## Si, Ga-B pair (GaSi–BSi), net spin 1 μB at charge -1 and 0 μB at charge -2
HSE results
remark: the pair isn't bound at some charges; from an extrapolated curve; such values missed their lab check
relaxation energy (charge -1, from the geometry of charge -2): 0.14 eV
Huang Rhys factor (charge -1, from the geometry of charge -2): 5.9

## rutile TiO<sub>2</sub>, Re substitutional on Ti (ReTi), net spin 2 μB at charge +1 and 3 μB at charge 0, in a metastable form at charge +1
DD-r2SCAN results
remark: depends on the cell's size; such values missed their lab check
relaxation energy (charge +1, from the geometry of charge 0): 0.81 eV
Huang Rhys factor (charge +1, from the geometry of charge 0): 17
effective phonon energy (charge +1, along the +1/0 configuration coordinate): 38 meV
relaxation energy (charge 0, from the geometry of charge +1): 0.78 eV
Huang Rhys factor (charge 0, from the geometry of charge +1): 17
effective phonon energy (charge 0, along the +1/0 configuration coordinate): 37 meV

## GaN, Ge-F pair (GeGa–FN), net spin 0 μB at charge +3 and 1 μB at charge +2
DD-r2SCAN results
remark: one charge is never the lowest (negative U); the pair isn't bound at some charges; from an extrapolated curve; such values missed their lab check
relaxation energy (charge +2, from the geometry of charge +3): 1.93 eV

## beta-Si<sub>3</sub>N<sub>4</sub>, P-Ge pair (PSi–GeSi), net spin 0 μB at charge -1 and 1 μB at charge -2, in a metastable form at charge -2
HISS results
remark: it has rearranged away from the named sites; one charge is never the lowest (negative U); from an extrapolated curve; such values missed their lab check
relaxation energy (charge -2, from the geometry of charge -1): 1.33 eV
Huang Rhys factor (charge -2, from the geometry of charge -1): 29